LAK on r2SCAN geometries predicts that an O atom (bonded to 3 In and 1 Ga; 3.16 Å from the defect) at interstitial H (charge -1; as a hydroxyl; nearest metals In at 2.5 Å, Zn at 2.6 Å, In at 2.8 Å, Zn at 2.8 Å and Zn at 2.8 Å) in low-density non-crystalline InGaZnO₄ (mass density 4.75 g/cm³) (remark: such values missed their lab check; a learned potential made the glass; metals trap two of the electrons, and in HSE06 such forms are almost never as stable as charge +1; includes a lasting rearrangement of the glass) has a nuclear quadrupole coupling constant C_Q of ¹⁷O of 3.22 MHz.
harmonic free energies on optB88-vdW//rev-vdW-DF2 predicts that the PF₃ adlayer on the Si-terminated Mo₃Si(110) surface (surface cell area 1.35 nm²) (remark: not checked against measurements; rough, and ignores reactions) has an equilibrium surface coverage at 200 °C under 10 Pa of PF₃ of 2.2 per nm², an equilibrium surface coverage at 300 °C under 10 Pa of PF₃ of 0.0 per nm² and an equilibrium surface coverage at 400 °C under 10 Pa of PF₃ of 0.0 per nm².
r2SCAN ΔSCF on r2SCAN+rVV10 geometries gives a surface Al atom (bonded to 6 Ni and 4 Al, and to O of the adsorbate; 0.1 Å above the adsorbate-free surface's top heavy atom) beside intact adsorbed H2O on bare NiAl(110) (coverage 1.08 per nm²) (remark: its lab check passed, but had no case like this) an Al 2p3/2 binding energy shift relative to the substrate peak of 0.43 eV, an initial-state contribution to the Al 2p3/2 core-level shift relative to the substrate peak of 0.53 eV and a final-state term of ΔE_B(Al 2p3/2) relative to the substrate peak of -0.10 eV.
B2GP-PLYP-D3(BJ)//ωB97X-D3(BJ) gives the gas-phase dissociative electron attachment e⁻ + Ir(allyl)(CO) → Ir(CO)⁻ + allyl (remark: not checked against measurements) a 0 K thermochemical limit for the reaction of 1.66 eV.
B3LYP-D4/C-PCM gives the second intermediate in the aqueous cleavage of the Si-N bond of Si(NH2)2F-NHSiH3 (a cluster model of silicon nitride) by acid hydrolysis with H3O⁺ (1 further explicit water, etchant at 1 mol/L, associative path; at this point: adduct) a Si(central)–N(leaving) bond length of 1.716 angstrom, a Si–O distance to the incoming group of 1.642 angstrom and a bond angle between the newly attached and departing groups of 125 deg.
r2SCAN meta-GGA predicts that a Zn atom (neighbours O at 1.95, 1.96 and 1.97 Å; H at 1.64 Å; nearest metal Zn at 2.77 Å; 1.64 Å from the defect) at interstitial H (charge -1; as H on metal; nearest metals Zn at 1.6 Å, Zn at 1.7 Å, Ga at 2.3 Å, Zn at 2.9 Å and Zn at 3.0 Å) in amorphous oxide with a metal composition of In:Ga:Zn = 1:3:6 (remark: not checked against measurements; a learned potential made the glass; usually not the lowest form at this charge; without the cell's charged background, about 0.2 eV higher per unit of positive charge; with the core hole its sign may differ) has a Zn 1s binding energy shift without final-state effects, relative to the Zn average in the defect-free film of 0.12 eV and an initial-state ΔBE(Zn 1s) vs. the same atom without the defect of 0.20 eV.
DFT (PBEsol) gives the band of the umbrella of CH3 bonded to Ge (one mode per cell) at the reacting site after the step SiH3CH3(g) → SiH3* + CH3* (at the two atoms of one dimer (bare Ge and bare Ge)) on otherwise H-covered Si(001)-2×1 (2.4 nm² cell) (remark: the product may have lower forms) a wave number (harmonic) of 1178 cm-1.
harmonic transition-state theory on optB88-vdW//rev-vdW-DF2 gives the conversion of adsorbed MoO₂I₂ and adsorbed zinc into adsorbed MoO₂I and adsorbed ZnI on Mo(110) (remark: the same calculation in rev-vdW-DF2 missed its lab check on barriers; a bond is so stretched that an adsorbate may be little more than its pieces; the barrier may be too low, as DFT didn't follow the whole path) a lg(k_rev/s⁻¹) at 300 °C, site-normalised, unit coverages of 2.4.
rev-vdW-DF2 predicts that adsorbed C atoms on γ-TiAl(110) with Al termination (surface cell area 1.37 nm²) (remark: the surface itself rearranges; lies above a mixture of thinner and denser layers in rev-vdW-DF2) has a work function of the adsorbate-covered surface at 4.4 per nm² of 4.20 eV, an average Bader charge per adsorbate at a coverage of 4.4 nm⁻² of -2.37 e, a work function of the adsorbate-covered surface at 6.6 per nm² of 4.25 eV and an average Bader charge per adsorbate at a coverage of 6.6 nm⁻² of -2.42 e.
r2SCAN meta-GGA predicts that the bcc W(110) / Al-terminated θ-CuAl2(110) junction (from bottom to top, interface supercell of 11:4 surface cells, strain no more than 2.3%, close-packed rows 13° off those of the crystal before) (remark: this method missed its lab check; an idealized interface; a lower structure may exist) has a W_adh, CuAl₂ on W of 3.61 J/m2.
r2SCAN+rVV10 gives Pca2₁ Hf₀.₅Zr₀.₅O₂ with 6.25% Yb on cation sites, compensated by vacancies on 1.56% of O sites (σ = 0, Hf₁₅Zr₁₅Yb₂O₆₃ SQS (one configuration), homogeneous P reversal through Pbcm, O anions traversing the metal planes) (remark: not checked against measurements) a polarization switching barrier of 149.6 meV per formula unit, an energy of the switched state relative to the initial state, with the dopant sites unchanged of 3.2 meV per formula unit and a ½ΔP on switching, c-axis component of 66.4 μC/cm².
transition-state theory on r2SCAN+rVV10 predicts that the etch step (*O)3Si(CF3) + H2O(g) → (*O)2Si(CF3)(OH) + *OH (H2O breaking the Si-O back bond) on α-cristobalite SiO₂(101) surface with 4.9 single silanols/nm² (1.63 nm² surface cell) (remark: this method missed its lab check on barriers; a higher saddle may lie on the way) has a log₁₀ of the barrier-crossing rate (s⁻¹ per free site) from the gas phase at 25 °C and 1 Torr of -11.5, a log₁₀ of the barrier-crossing rate (s⁻¹ per free site) from the gas phase at 250 °C and 1 Torr of -5.8, a log₁₀ of the barrier-crossing rate (s⁻¹ per free site) from the gas phase at 600 °C and 1 Torr of -2.7, a log10 of the rate constant in s⁻¹ for reaction from the adsorbed state at 25 °C of -9.7, a log10 of the rate constant in s⁻¹ for reaction from the adsorbed state at 250 °C of -0.3 and a log10 of the rate constant in s⁻¹ for reaction from the adsorbed state at 600 °C of 4.7.
HSE06 on r2SCAN geometries gives an O atom (neighbours Zn at 1.92 Å (which has 4 O), Zn at 2.01 Å (4 O), In at 2.18 Å (4 O), In at 2.21 Å (6 O); 3.31 Å from the defect) at an O vacancy (charge +1; the missing O was bonded to 2 In and 2 Zn; nearest metals In at 1.7 Å, Zn at 2.0 Å, Zn at 2.3 Å, Ga at 3.0 Å and In at 3.1 Å) in amorphous oxide with a metal composition of In:Ga:Zn = 1:1:4 (remark: not checked against measurements; a learned potential made the glass; this form is never the stable one in HSE06) an isotropic hyperfine interaction constant of the ¹⁷O nucleus of -42.4 MHz, a principal ¹⁷O HFCC (smallest in magnitude) of -32.8 MHz, an oxygen-17 principal hyperfine parameter A of intermediate magnitude of -32.9 MHz and a largest-magnitude principal component of the oxygen-17 hyperfine interaction of -61.5 MHz.
ωB97X-D3(BJ) gives gaseous YF2⁻ (singlet, anion of: yttrium difluoride) an Y(center)–F(ligand) distance of 2.023 angstrom and a F–Y–F interatomic angle of 114 deg.
ωB97M-V//ωB97X-D3(BJ) gives the unimolecular decomposition GeHBr₂⁻ → H + GeBr₂⁻ in vacuum (remark: not checked against measurements) a fragmentation energy at 0 K of 2.85 eV.
LAK on r2SCAN geometries predicts that InAs:Mg (F-43m, [Mg] = 1.1×10²¹ cm⁻³, 6.25% of the In sublattice) (periodically arranged neutral impurities, cell dimensions from r2SCAN+rVV10 for the undoped crystal, no spin-orbit interaction) (remark: not checked against measurements) has a Fermi level position below the VBM in a rigid-band model of the undoped host with the same number of holes of 0.273 eV and a rigid-band density of states at the Fermi level of the undoped host at the same hole concentration of 6.5e+21 per eV per cm³.
r2SCAN+rVV10 predicts that the reaction SiCl2(g) → SiCl2* (addition to dangling bonds; one Si atom bonds to the bare site) at a bare C atom at a step's edge on otherwise H-covered 4H-SiC(0001) with bilayer steps (a neighbouring C bears H, 2.62 nm² cell) (remark: this method missed its lab check on barriers; no saddle was found; the barrier from the intact adsorbed state is unknown) has a barrier height with respect to the start of the path of 0.00 eV.
DFT (PBEsol) predicts that a S substitutional on N in theta-TaN (remark: not checked against measurements) has an Ω_rel of 8.6 Å³, a strain derivative of the formation energy under tensile biaxial strain in the (001) plane of -303 meV/% and a ∂E_form/∂ε for [100] uniaxial loading with free lateral relaxation, tensile strain positive of -107 meV/%.
DD-PBE0 on HSE06 geometries gives the C interstitial in zinc-blende Si₀.₅Ge₀.₅ (an ordered alloy, charge +1, spin 1/2, about C2v symmetry, nucleus: Si with 4 Ge at 2.39 to 2.40 Å, 9.17 Å from the atom with the most spin, mean of 4 alike) (remark: sensitive to the k-mesh; the isotropic part lacks core polarization) a ²⁹Si isotropic hyperfine coupling constant of -3.97 MHz and an anisotropic part b of the silicon-29 hyperfine interaction (where A∥ = a + 2b) of -0.39 MHz.
r2SCAN + Boltzmann transport predicts that fcc Rh(310) with a flat, clean surface (primitive surface cell) (remark: this method missed its lab check) has a surface diffuseness 1 − p (0 = fully specular) of 0.841, a resistivity increase due to surface scattering times film thickness, per surface, for thick films, averaged over the direction of current flow of 5.42 μΩ cm nm, a Δρ·d per surface, thick-film limit, I ∥ [001] of 5.52 μΩ cm nm, a Δρ·d per surface, thick-film limit, I ∥ [1-30] of 5.32 μΩ cm nm, a degree of diffuse electron scattering 1 - p without relaxation (0 when purely specular) of 0.826 and a slope of film resistivity versus inverse thickness per surface, thick-film limit, if surface scattering were fully diffuse of 6.45 μΩ cm nm.
LAK on r2SCAN geometries gives an O atom (bonded to 4 In; 2.85 Å from the defect) at an O vacancy holding one H (charge -1; as H on metal; the missing O was bonded to 4 In; nearest metals In at 2.2 Å, In at 2.2 Å, In at 2.2 Å, In at 2.3 Å and In at 3.6 Å) in amorphous In-Ga-Zn oxide (In:Ga:Zn = 10:1:1) (remark: such values missed their lab check; a learned potential made the glass; it may ionize in a larger cell; metals trap two of the electrons, and in HSE06 such forms are almost never as stable as charge +1) a nuclear quadrupole coupling constant C_Q of ¹⁷O of 2.33 MHz.
ωB97M-V//ωB97X-D3(BJ) predicts that the homogeneous gas reaction in which RhCl(CO) oxidatively adds H₂ to afford RhH₂Cl(CO) (remark: this method missed its lab check on activation energies) has a 298 K activation enthalpy for the triplet channel measured from the separated-reactant asymptote of 127.8 kJ/mol.
r2SCAN ΔSCF on r2SCAN+rVV10 geometries predicts that a Cl atom (bonded to Si; accepting an H bond from N; one of 2 alike) of intact adsorbed SiCl4 on β-Si₃N₄(0001) termination carrying 6.0 NH₂ + 6.0 NH per nm² (surface concentration Γ = 0.67 nm⁻²) (remark: its lab check passed, but had no case like this) has a Cl 2p3/2 binding energy (referenced to the vacuum level of the adsorbate-free surface, calibrated to one measured line) of 202.67 eV.
r2SCAN with HSE06 band edges + a polaron self-interaction correction gives an Al substitutional on Sc in cubic Sc₂O₃ [Ia-3] (at the 8a Wyckoff position with 6 O nearest neighbours, average distance 2.12 Å) a zero-phonon line (ZPL) for electron capture at q = +1 of 5.03 eV, an E_rel (e⁻ capture at q = +1) of 1.14 eV, an avg. phonon energy (e⁻ capture at q = +1) of 60 meV, a lower bound on the HR factor for electron capture at charge +1 of 18.8, a classical ΔE_b for nonradiative electron capture at charge +1 of 3.33 eV and a luminescence band width at 300 K for capture of an electron by the defect with charge +1 of 0.68 eV.